Calculated properties

Formula, Space group, System, Theory, Remark, Result
orthorhombic CuGeO3, -, "+1% biaxial strain in the (001) plane, other dimensions held", r2SCAN+D3(BJ), not the ground state, net moment 0.20 μB/atom
NaO, P-62m, -, HSE06+BSE, -, binding energy of the lowest direct exciton 3.468 eV
Ta2B, R3m, on the lattice of Zr2B, MS-B86bl, -, density of states within about 0.2 eV of the Fermi level 0.899 states/eV per atom
WPt3Zn2, P4/mmm, -, PET-OMat-S (machine-learned potential), -, elastic constant C44 78.64 GPa; Poisson's ratio (Hill average) 0.328; longitudinal speed of sound in a polycrystal 4.196 km/s; transverse speed of sound in a polycrystal 2.125 km/s; elastic Debye temperature 287.6 K
Cr3Co4Zn, R-3m, -, PBEsol, -, net moment 1.00 μB/atom
Hf2S, P63/mmc, -, r2SCAN+rVV10, doubtful, density of states within about 0.2 eV of the Fermi level 0.421 states/eV per atom
Sr2SeTe, R-3m, -, PBEsol, -, static permittivity 11.7
BaCa2MgO, P4/mmm, -, PBEsol, -, volume 26.7 Å³/atom
monoclinic InNbO4, -, -, r2SCAN, -, mean distance from In to its 6 nearest neighbours 2.175 Å
Ta4CoSi, I422, -, vdW-DF-C09, -, calculated band gap 0.00 eV
Ti3W2Ru, P4/mmm, -, TPSS, -, density of states within about 0.2 eV of the Fermi level 1.094 states/eV per atom
B2 NiMn, Pm-3m, +1.5% uniaxial strain along [001], LDA, -, net moment 2.13 μB/atom